First-principles data

compound & space group & method & result \\
\hline
V₄ReMo₃ & Fmmm & PBEsol & volume per atom 14.0 Å³/atom \\
CsRbHCl & R3m & PET-OMat-S (machine-learned potential) & C44 8.13 GPa; ν (Hill average) 0.260; polycrystalline longitudinal sound velocity 2.538 km/s; transverse elastic wave velocity in the polycrystal 1.445 km/s; θ_D from elastic constants 144.9 K \\